Computed values

A substitutional B impurity at the C site (BC) (site 1 of 4) in ordered Sn0.25Si0.75C (P3m1) (under -1.5% of biaxial strain in the (0001) plane (on the ordered crystal's own axes), 1 in 16) was studied in PET-OMAD-S (machine-learned potential), where its substitution energy equals 1.7 eV.
Within PBEsol, Ga2BSbAs2(11-20) (P3m1) (9.7 Å film) is found to have an electron affinity χ of 4.3 eV.
Within vdW-DF, ReWS2Te2 (Pm) is found to have a DOS within ~0.4 eV of E_F of 0.441 states/eV per atom and a largest local magnetic moment (spin contribution) of 0.006 Bohr magnetons.
ordered In0.4Ga0.4Al0.2P (Cm) was studied in r2SCAN+D4 (remark: doubtful: it includes the strain energy of another functional's geometry), where its ΔH_f equals -0.5 eV/atom.